ordered Ga0.125Al0.875N [No. 8], Er replacing Ga, ordered alloy by DD-RSH-CAM (remark: 4f levels left out) → (+1/0) defect level above the top of the valence band 0.67 eV, (+1/0) defect level below the bottom of the conduction band 5.31 eV
Pd_N defect in a freestanding h-BN monolayer by r2SCAN+rVV10 (remark: such values missed their lab check) → (+1/0) defect level above the top of the valence band 1.79 eV, CTL (+1/0) w.r.t. vacuum -4.25 eV, (0/−1) defect level above the top of the valence band 4.48 eV, CTL (0/-1) w.r.t. vacuum -1.57 eV
HfO2 [P42/nmc], Bi on Hf's site by DD-RSH-CAM (remark: spin-orbit coupling matters here, and is left out; this method missed its lab check) → (+1/−1) defect level above the top of the valence band 2.80 eV, (+1/−1) defect level below the bottom of the conduction band 4.52 eV
alpha-GeSe [Pnma], As on Ge's site by HSE06 (remark: this method missed its lab check) → (+1/−1) defect level above the top of the valence band 0.95 eV, (+1/−1) defect level below the bottom of the conduction band 0.42 eV
3C-SiC [F-43m], Ta on Si's site by r2SCAN with HSE06 band edges + a hydrogenic model with r2SCAN's band mass (remark: spin-orbit coupling matters here, and is left out; less sure for a partly filled d or f shell) → (+1/0) defect level above the top of the valence band 2.19 eV, (+1/0) defect level below the bottom of the conduction band 0.04 eV
elemental silicon-I, C interstitial, ground-state configuration in each charge state by r2SCAN → (0/−1) defect level above the top of the valence band 0.69 eV, dε(0/-1)/dP, referenced to the VBM -12 meV/GPa, linear pressure coefficient of E_CBM − ε(0/-1) -6 meV/GPa [experimental value: Si (Fd-3m): defect level above the valence band = 1 eV (for C, acceptor (0/-), interstitial)]
aluminium antimonide [No. 216], S replacing Sb by DD-RSH-CAM (remark: spin-orbit coupling matters here, and is left out; this method missed its lab check) → (+1/0) defect level above the top of the valence band 1.47 eV, (+1/0) defect level below the bottom of the conduction band 0.32 eV [experimental value: AlSb (zinc-blende, F-43m): defect level below the conduction band = 146.5 meV (single crystal, for S, 10 K, donor, substitutional on Sb site; optical transition plus effective-mass 2P± binding energy, infrared absorption)]
an extra Ir atom in amorphous HfSiO4, mean over cells' lowest sites by PBEsol on r2SCAN geometries (remark: not checked against measurements; a learned potential made the glass) → (+3/+1) defect level above the top of the valence band 1.14 eV, (+1/−1) defect level above the top of the valence band 2.35 eV
anosovite-type tritantalum pentanitride, Ni interstitial by G0W0@r2SCAN + r2SCAN relaxation energies (remark: a lower state may be missing; less sure for a partly filled d or f shell; a charge may not be stable; not converged with the cell's size; not checked against measurements) → (+4/+3) defect level above the top of the valence band -0.05 eV
monoclinic zirconium(IV) oxide [No. 14], Ce replacing Zr by DD-RSH-CAM (remark: less sure for a partly filled d or f shell; the carriers may be the host's own; a charge may not be stable; not checked against measurements) → (+2/0) defect level above the top of the valence band 1.23 eV, (+2/0) defect level below the bottom of the conduction band 5.06 eV
α-trisilicon tetranitride, Au replacing Si, 6c Wyckoff site, 4 N neighbors, mean distance 1.74 Å by HSE06 (remark: spin-orbit coupling matters here, and is left out; less sure for a partly filled d or f shell; the carriers may be the host's own; a charge may not be stable; the host's gap may be too narrow) → (+3/+1) defect level above the top of the valence band 0.35 eV, (+3/+1) defect level below the bottom of the conduction band 5.78 eV
quartz (silicon(IV) oxide) [No. 154], O vacancy paired with C replacing Si, ground-state configuration in each charge state by DD-r2SCAN (remark: not checked against measurements) → (−1/−2) defect level above the top of the valence band 9.55 eV